Simulation summary

| Crystal | Space group | experiment | Theory | Remark | Refractive index | Birefringence |
|---|---|---|---|---|---|---|
| gallium phosphide GaP | - | refractive index 3.3 (at 1-2 THz) | BLYP | of the electrons alone, at long wavelengths | 3.36 | 0.000 |
| strontium yttrium niobium oxide Sr2YNbO6 | P2_1/c, No. 14 | - | revPBE+D3 | of the electrons alone, at long wavelengths | 2.13 | 0.0122 |